Q: What does r2SCAN give for the PtSn4(1 0 0) surface [No. 125] (slab thickness = 9.7 Å)?
A: The mean nearest-neighbour distance is 2.703 Å, the z_max − z_min of the slab's atomic positions is 8.867 Å and the minimum nearest-neighbour distance is 2.681 Å.

Q: What does r2SCAN give for the Zr2B(11-20) surface [No. 160] (slab thickness = 4.8 Å)?
A: The mean nearest-neighbour distance is 2.386 Å, the z_max − z_min of the slab's atomic positions is 3.327 Å and the minimum nearest-neighbour distance is 1.756 Å.

Task: estimate the PBEsol result for a (101) thin film of Sr6Sb3O2 (thickness ≈ 15 Å, indices referred to the ordered cell, N substituted for the outermost O).
Answer: mean nearest-neighbour distance 2.691 Å, geometric thickness (center to center of the outermost atoms) 14.03 Å and distance from a substituent to the closest unsubstituted atom of the slab 2.336 Å

Task: estimate the r2SCAN result for the ZrNi5B2(1 0 0) surface [No. 71] (slab thickness = 8.4 Å).
Answer: mean nearest-neighbour distance 2.073 Å, z_max − z_min of the slab's atomic positions 6.847 Å and minimum nearest-neighbour distance 1.975 Å

Q: What does PBEsol give for the (001) surface of VPt5Ni6 [Immm] (11.3 Å film)?
A: The mean nearest-neighbour distance is 2.509 Å, the z_max − z_min of the slab's atomic positions is 9.335 Å and the minimum nearest-neighbour distance is 2.417 Å.

Q: What does PBEsol give for the (001) surface of LiCaSb [Pnma] (4.1 Å film)?
A: The mean nearest-neighbour distance is 2.813 Å, the z_max − z_min of the slab's atomic positions is 2.839 Å and the minimum nearest-neighbour distance is 2.718 Å.

Task: estimate the HSE06 result for the NaTaN2(1 1 0) surface [No. 122] (slab thickness = 3.8 Å).
Answer: mean nearest-neighbour distance 1.956 Å, z_max − z_min of the slab's atomic positions 2.354 Å and minimum nearest-neighbour distance 1.776 Å

Task: estimate the r2SCAN result for the (110) surface of rock-salt ZrN [Fm-3m] (9.7 Å film).
Answer: mean nearest-neighbour distance 2.211 Å, z_max − z_min of the slab's atomic positions 7.914 Å and minimum nearest-neighbour distance 2.164 Å

Task: estimate the r2SCAN result for the (010) surface of Sc6ZnAl5 [Cmmm] (21.2 Å film).
Answer: mean nearest-neighbour distance 2.899 Å, z_max − z_min of the slab's atomic positions 19.31 Å and minimum nearest-neighbour distance 2.868 Å

Task: estimate the r2SCAN result for the Pt5In(0 1 0) surface [No. 12] (slab thickness = 8.5 Å).
Answer: mean nearest-neighbour distance 2.735 Å, z_max − z_min of the slab's atomic positions 6.887 Å and minimum nearest-neighbour distance 2.714 Å

Q: What does r2SCAN give for the Mg3Y2Au4(10-10) surface [No. 164] (slab thickness = 4.1 Å)?
A: The mean nearest-neighbour distance is 2.817 Å, the z_max − z_min of the slab's atomic positions is 2.683 Å and the minimum nearest-neighbour distance is 2.750 Å.

Task: estimate the r2SCAN result for the HfAu5(1 0 0) surface [No. 12] (slab thickness = 8.8 Å).
Answer: mean nearest-neighbour distance 2.823 Å, z_max − z_min of the slab's atomic positions 7.377 Å and minimum nearest-neighbour distance 2.796 Å

Task: estimate the r2SCAN result for the AuCu2(1 1 0) surface [No. 139] (slab thickness = 6.5 Å).
Answer: mean nearest-neighbour distance 2.530 Å, z_max − z_min of the slab's atomic positions 4.409 Å and minimum nearest-neighbour distance 2.470 Å

Task: estimate the r2SCAN result for the Ta2W(0 0 1) surface [No. 139] (slab thickness = 14.6 Å).
Answer: mean nearest-neighbour distance 2.747 Å, z_max − z_min of the slab's atomic positions 12.74 Å and minimum nearest-neighbour distance 2.695 Å

Task: estimate the r2SCAN+D3(BJ) result for a two-dimensional crystal of Mn2CoO6 [No. 12] (2-layer stack) (remark: not the ground state).
Answer: mean nearest-neighbour distance 1.879 Å, geometric thickness (center to center of the outermost atoms) 6.407 Å and average spacing between adjacent layers 4.505 Å

Task: estimate the r2SCAN result for the Fe3In(0001) surface [No. 194] (slab thickness = 8.4 Å).
Answer: mean nearest-neighbour distance 2.555 Å, z_max − z_min of the slab's atomic positions 7.198 Å and minimum nearest-neighbour distance 2.481 Å

Task: estimate the r2SCAN result for the (110) surface of MnCu2In [Fm-3m] (8.6 Å film).
Answer: mean nearest-neighbour distance 2.616 Å, z_max − z_min of the slab's atomic positions 7.606 Å and minimum nearest-neighbour distance 2.605 Å

Task: estimate the r2SCAN result for the Hf3RhCo2(0 1 0) surface [No. 65] (slab thickness = 13.4 Å).
Answer: mean nearest-neighbour distance 2.648 Å, z_max − z_min of the slab's atomic positions 11.36 Å and minimum nearest-neighbour distance 2.525 Å

Task: estimate the PBEsol result for a (010) thin film of TiNi5 (thickness ≈ 10 Å, Au substituted for the outermost Ni).
Answer: mean nearest-neighbour distance 2.515 Å and distance from a substituent to the closest unsubstituted atom of the slab 2.626 Å

Task: estimate the r2SCAN result for the Sr2Rh3Sb4(0 0 1) surface [No. 69] (slab thickness = 19.9 Å).
Answer: mean nearest-neighbour distance 2.782 Å, z_max − z_min of the slab's atomic positions 17.59 Å and minimum nearest-neighbour distance 2.583 Å

Task: estimate the r2SCAN result for the orthorhombic VIr(1 0 0) surface (slab thickness = 8.6 Å).
Answer: mean nearest-neighbour distance 2.434 Å, z_max − z_min of the slab's atomic positions 7.917 Å and minimum nearest-neighbour distance 2.222 Å

Q: What does r2SCAN give for the Mg2Pd3Zn4(0 1 0) surface [No. 12] (slab thickness = 3.9 Å)?
A: The mean nearest-neighbour distance is 2.569 Å, the z_max − z_min of the slab's atomic positions is 2.796 Å and the minimum nearest-neighbour distance is 2.548 Å.

Q: What does r2SCAN give for the (110) surface of Sr2PdAg [P4/mmm] (10.6 Å film)?
A: The mean nearest-neighbour distance is 3.093 Å, the z_max − z_min of the slab's atomic positions is 8.292 Å and the minimum nearest-neighbour distance is 3.010 Å.

Task: estimate the r2SCAN result for the Ti2Mo(0 0 1) surface [No. 139] (slab thickness = 14.1 Å).
Answer: mean nearest-neighbour distance 2.680 Å, z_max − z_min of the slab's atomic positions 12.29 Å and minimum nearest-neighbour distance 2.651 Å